Computed values

Al2LiRu [Fm-3m, No. 225]
functional: r2SCAN meta-GGA
width of the clear window above the lowest plasmon: 0.00 eV
width of the hyperbolic range of photon energy: 0.00 eV
chroma C*: 3
lightness L*: 83
redness a*: 1
yellowness b*: -3

As2LiSn2 [R-3m, No. 166]
functional: linear response in r2SCAN
electron-phonon coupling λ: 0.80